DFT results

Ba4Cl2N4W (P2_1/m, monoclinic) by r²SCAN and r²SCAN+rVV10 -> highest polar LO phonon frequency 908 cm⁻¹
FHOZn (Pnma, orthorhombic) by DFT (r2SCAN) -> highest polar LO phonon frequency 3719 cm⁻¹